First-principles data

At the r²SCAN+rVV10 level, antiperovskite SnLa3C shows a density of 6.46 g/cm³, an energy above competing phases of -22 meV/atom, a cohesive energy of 5.40 eV/atom and a states at Fermi level of 0.48 per eV per atom.
At the r2SCAN level, monoclinic BaB2C6 (space group Cm) shows a density of 3.17 g/cm³, a cohesive energy of 6.93 eV/atom and a states at Fermi level of 0.026 per eV per atom.
According to r2SCAN, La3RuN (space group Pnma) has a density of 7.41 g/cm³, an energy above competing phases of 11 meV/atom, a cohesive energy of 5.36 eV/atom and a states at Fermi level of 0.54 per eV per atom.
According to r2SCAN, Y3Cu2Si4 (space group P-62m) has a density of 4.99 g/cm³, an energy above competing phases of 8 meV/atom, a cohesive energy of 5.10 eV/atom and a states at Fermi level of 0.42 per eV per atom.
At the r2SCAN level, cubic TaAg3Te4 (space group P-43m) shows a density of 6.29 g/cm³, an energy above competing phases of -51 meV/atom and a cohesive energy of 3.48 eV/atom.
According to r²SCAN+rVV10, rhombohedral Bi2PbPo4 (space group R-3m) has a density of 9.50 g/cm³, an energy above competing phases of -4 meV/atom and a cohesive energy of 2.78 eV/atom.
According to r²SCAN+rVV10, orthorhombic potassium tin tribromide (KSnBr3) (space group Pna21) has a density of 3.87 g/cm³, an energy above competing phases of 18 meV/atom and a cohesive energy of 3.06 eV/atom.
At the r2SCAN level, monoclinic cobalt phosphorus trisulfide (CoPS3) (space group C2/m) shows a density of 3.11 g/cm³, an energy above competing phases of 35 meV/atom and a cohesive energy of 3.76 eV/atom.